Calculated properties

| Compound | Case | Functional | WBO(W–Cl) | Wiberg bond order between W and the oxo ligand | Lowest W–OH Wiberg bond index | max Wiberg BO for W–hydroxo bonds |
|---|---|---|---|---|---|---|
| aqueous [WOCl2(OH)3]²⁻ | octahedral, doublet | ωB97M-V/SMD//B3LYP-D4 with no outer waters | 0.44 | 1.64 | 0.59 | 0.69 |